1. Li2Nb3Ga7O2 (space group Pmma), (001) surface: r²SCAN vacuum work function 3.37 eV